Computed values

According to DD-PBE0 on HSE06 geometries, an arsenic dopant on a silicon site adjacent to a gallium dopant on a silicon site in α-quartz silicon(IV) oxide (charge -1, spin 1/2, about C1 symmetry) (remark: this charge is never the stable one) has a total arsenic spin population of 0.39 electrons, a total gallium spin population of 0.01 electrons, a total oxygen spin population of 0.60 electrons and a total silicon spin population of 0.00 electrons.
According to HSE06 on r2SCAN+rVV10 geometries, a bilayer of ZrSSe (Se-Zr-S from the bottom) on HfSe2 in AbC AbC stacking (sites lettered from the bottom, anions in capitals, strained to a common lattice) (remark: not checked against measurements) has a valence-band maximum (VBM) at Γ vs. vacuum above the slab of -6.047 eV, a proportion of the valence-band-edge state localised in layer 1 from the bottom of 99 %, a proportion of the valence-band-edge state localised in layer 2 from the bottom of 1 %, a vacuum-aligned CBM at M (top-side vacuum reference) of -4.960 eV, a CBM weight on layer 1 from the bottom of 5 % and a CBM weight on layer 2 from the bottom of 95 %.
According to RPBE, grain boundary diffusion of S along the Σ7 (321)[-111] symmetric tilt boundary in fcc Rh (remark: the same calculation in r2SCAN missed its lab check) has a segregation energy from the energetically most favorable site in bulk rhodium (negative if exothermic) of -1.41 eV.
According to r2SCAN+rVV10 on r2SCAN geometries, the recoil ejection of F from the surface of reconstructed amorphous HfO2 with F (kick along the outward normal to the F atom, which has 1 F-Hf bond to the surface and is outermost, 1.19 nm² cell at 0 K) (remark: not checked against measurements; a learned potential made the glass) has an unrelaxed removal energy of neutral F (all atoms fixed) of 7.35 eV.
At the RPBE//rev-vdW-DF2 level, the reaction H2* → 2 H* on Al/Co-terminated CoAl(110) precovered with 7.7 Cl per nm² (0.91 nm² cell) (remark: the program warned about an electronic state) shows a reverse activation barrier from the separately adsorbed products of 2.12 eV and an energy of the activated complex relative to the reactant in the gas phase of 1.44 eV.
According to RPBE//rev-vdW-DF2, RhF6 adsorbate on RhSi(011) in the MnP structure type (axis setting b < a < c), Si-terminated and precovered with 10.1 F atoms per nm² (1.58 nm² cell) (remark: the same calculation in rev-vdW-DF2 missed its lab check on clean surfaces; the surface itself rearranges; it may split as it lands; the layer has a lower arrangement that the search missed; may include a further rebuilding of the surface) has an adsorption energy ΔE_ads (exothermic negative) of -3.85 eV.
According to ωB97M-V/SMD//B3LYP-D4 with no outer waters, the [Cu(H2O2)(O2)(H2O)4]⁺ cation in water (octahedral, triplet, ligand bound by 1 O and 1 OH, protonated at O and coordinated O; ligand, in any protonation state: peroxide) (remark: a ligand is largely a radical, so the oxidation state is only formal) has an IAO charge on Cu of 1.32 e, an IAO-derived net charge of bound H2O2 of 0.08 e, an IAO-derived net charge of bound O2 of -0.63 e, an average intrinsic atomic orbital (IAO) charge per coordinated water molecule of 0.06 e, a most positive IAO partial charge among the hydrogen atoms of 0.440 e and a Cu spin population of 0.66.
At the DD-PBE0 on HSE06 geometries level, an arsenic antisite on the gallium site adjacent to a gallium antisite on the arsenic site in GaAs (gallium monoarsenide) (charge -1, spin 1/2, about C3v symmetry, nucleus: Ga with 4 As at 2.44 to 2.46 Å, 2.46 Å from the atom with the most spin, mean of 6 alike) (remark: this charge is never the stable one) shows a site spin magnetisation (Voronoi-cell integration) of 0.017 electrons.
According to HSE06 ΔSCF on r2SCAN+rVV10 geometries, a C atom (in C2H5O; bonded to 2 H, O and C) of the adsorbed product of the step OH* + EtOH → OEt* + H2O on hydroxylated wurtzite ZnO(0001), with 5.6 bridging OH per nm² (coverage 0.92 per nm²) (remark: not checked against measurements; the slab has an unscreened polarization field; the product may have lower forms) has a C 1s binding energy shift relative to the C bonded to 2 H, O and C in ethanol vapor of -2.39 eV.
According to r2SCAN-D4/SMD//B3LYP-D4, the aqueous cleavage of the Si-N bond of Si(OSiH3)(NH2)2-NHSiH3 (a cluster model of silicon oxynitride) by HF with H3PO4 (3 further explicit waters, etchant at 1 mol/L, its parts already together, associative path) (remark: this method missed its lab check; probably overstates the barrier, as another protonated group would leave first; another of the molecules may react from a side branch more easily; ωB97M-V's Si-N barriers are far below those from measured etch rates) has a Δ‡G at 25 °C (greatest increase from the reactants or any preceding local minimum, counting those off the path) of 77.8 kJ mol⁻¹ and a per-bond log10 TST rate (rate in s⁻¹) for 1 M preassociated etchant at T = 25 °C of -0.8.
At the HSE06//r2SCAN+rVV10 level, initially bare α-MoO3(010), after replacing 5.4 O per nm² by S (1.29 nm² cell) (remark: the slab may be too thin) shows a change in the vacuum level from the unmodified surface, with potentials aligned deep in the slab of -0.97 eV.
According to ωB97M-V//ωB97X-D3(BJ), gaseous AsH(hmds) (name: (bis(trimethylsilyl)amido)hydridoarsenic) (remark: not checked against measurements) has an adiabatic electron affinity of 1.33 eV.
According to r2SCAN+rVV10 on rescaled r2SCAN geometries, one B atom captured by the Ti monovacancy in Ti2AlN (space group P6_3/mmc, No. 194) (B next to 4 Al and 5 Ti, one Al atom moved from its own site to a site of Ti, including the vacancy's formation, B taken from B2H6 with release of H2, removed Ti referred to the pure element) (remark: not checked against measurements) has a heat of solution without zero-point correction of 4.26 eV and a heat of solution with the ZPE correction calculated in r2SCAN of 3.86 eV.
At the r2SCAN with HSE06 band edges level, an erbium dopant on a boron site in zinc-blende boron monophosphide (space group F-43m, No. 216) shows a highest thermodynamically stable charge state of 1 e and a lowest thermodynamically stable charge state of 0.00 e.
At the HSE06-D3(BJ)//r2SCAN+rVV10 with a CCSD(T) cluster correction level, the etch step (*Si)3Si(CH3) + HF(g) → (*Si)2SiF(CH3) + *SiH (HF breaking the Si-Si back bond) on Si(111) with a monolayer of H (one on each outermost Si atom) (1.15 nm² cell) (remark: not checked against measurements) shows a reactant adsorption energy (negative if bound) of -0.11 eV and a product energy relative to the separated reactants of -0.09 eV.
At the ωB97M-V/SMD//B3LYP-D4 with no outer waters level, the [Cu(C6H5N3)2(H2O)]⁺ cation in water (T-shaped, singlet, ligand bound by 2 ring N, protonated at ring N ×2; ligand, in any protonation state: benzotriazole) shows an IAO charge on Cu of 0.71 e, a mean intrinsic atomic orbital charge per benzotriazole ligand of 0.14 e, an IAO charge on the water ligand of 0.02 e and a most positive IAO partial charge among the hydrogen atoms of 0.421 e.